DFT results

Crystal; Space group; Method; Result
ZrNb2Ga2; P4/mbm; r²SCAN; "electrons per atom (filled shells, Zr 4d) 3.0; band centre from the Fermi level (filled shells, Zr 4d) -1.46 eV; electrons per atom (filled shells, Nb 4d) 4.3; band centre from the Fermi level (filled shells, Nb 4d) -1.62 eV; electrons per atom (filled shells, Ga 4s) 1.0; band centre from the Fermi level (filled shells, Ga 4s) -6.83 eV"
K2Cu2NpSe4; C2/m; r²SCAN+rVV10; net moment 0.00 μB per atom